adsorbate-free Ta (110) facet, surface Ta atom (bonded to 10 Ta, and to Cl of the adsorbate; level with the adsorbate-free surface's top heavy atom) beside reacted ClF3 (split into Cl (on Ta) and 3 × F (on Ta)), adsorption density 0.81 nm⁻²; r2SCAN on r2SCAN+rVV10 geometries (remark: other products may be lower); ground-state Bader charge of Ta: 0.07 e; atoms-in-molecules (AIM) charge on Ta with the core vacancy present and its charge counted: -0.61 e
monoclinic hafnium(IV) oxide, defect pair of a Ba-on-Hf substitution and a Ta-on-Hf substitution, charge -1, atom: Ta with 7 O at 1.90 to 2.27 Å, part of the defect; DFT-r2SCAN; ground-state Bader charge of Ta: 2.90 e
distorted cubic TaN(100) without adsorbates, surface Ta atom (bonded to H and 5 N; 0.5 Å below the adsorbate-free surface's top heavy atom) beside adsorbed atomic H, adsorption density 0.65 nm⁻²; r2SCAN on r2SCAN+rVV10 geometries (remark: the thin slab distorts; the surface is metastable, as it has a lower form); ground-state Bader charge of Ta: 1.93 e; atoms-in-molecules (AIM) charge on Ta with the core vacancy present and its charge counted: 1.39 e